compound  space group  method  result
ZrAg2Rb2Se4  C222, #21  r²SCAN+rVV10  mean Bader charge (Rb) 0.82 e; mean Bader charge (Ag) 0.18 e; mean Bader charge (Zr) 1.85 e; mean Bader charge (Se) -0.96 e
C12H9ClN2O4  P-1, #2  r²SCAN+rVV10  mean Bader charge (C) 0.17 e; mean Bader charge (H) 0.15 e; mean Bader charge (O) -1.05 e; mean Bader charge (N) -1.28 e; mean Bader charge (Cl) 3.30 e